DFT results

We ran GGA-PBEsol on Ag1 La1 Pt2 Si2 (No. 164) (remark: without LO-TO splitting) and found that its highest phonon wavenumber at q = 0 (without LO–TO splitting) is 312 cm^-1.